Computed values

Calculations on Gd substituting for La (site 2 of 2) in tetragonal La3Y12Sc (P4/mmm) (substitution level 1/6) with PET-OMat-S (machine-learned potential) yield a substitutional energy of -0.04 eV. Calculations on Bi substituting for Cd (next to 2 S and 2 Se) in tetragonal Cd4S3Se (P-4m2) (substitution level 1/16) with PBEsol yield a substitutional energy of 2.08 eV. Calculations on Sc substituting for Y (next to 7 Pd) in orthorhombic Y4Pd3Cu (Pmm2) (substitution level 1/16) with HSE06 yield a substitutional energy of 0.24 eV. Calculations on Zr substituting for Nb (site 1 of 5) in tetragonal Nb14ZnSn (P4/mmm) (substitution level 1/28) with HSE06 yield a substitutional energy of 0.80 eV. Calculations on N substituting for P (site 1 of 2) in B7P2As3Sb2 (R3m) (1 in 6) with HSE06 (remark: doubtful: it includes the strain energy of another functional's geometry) yield a substitutional energy of 2.67 eV. Calculations on Ru substituting for Cu (next to 4 Al and 4 Cu) in β1-Cu3Al (substitution level 1/24) with HSE06 (remark: doubtful) yield a substitutional energy of -0.40 eV. Calculations on Sc substituting for Zr in Zr2AuGe2 (P4/mbm) (1 in 12) with r2SCAN yield a substitutional energy of -0.48 eV. Calculations on Mo substituting for Ti in TiTa2Sb (P42/mmc) (1 in 8) with r2SCAN yield a substitutional energy of 0.06 eV.